Computed values

r²SCAN+rVV10 run on a-SiO2 with an OH site density of 4.1 sites/nm², reaction O-[C6H12BO2]* + MoCl5 → O-MoCl4* + [C6H12BO2]Cl at a full inhibitor layer of pinacolborane (bound by HBpin + H* → BC6H12O2* + H2; 2.8 per nm²), 1.45 nm² supercell (remark: one patch of a glass that a learned potential made; the reference layer relaxed to a lower form; the slab has a lower form) finished: reacting B-Cl distance at the transition state = 1.94 Å, reacting Mo-O distance at the transition state = 2.02 Å, reacting B-O distance at the transition state = 2.13 Å, reacting Mo-Cl distance at the transition state = 2.48 Å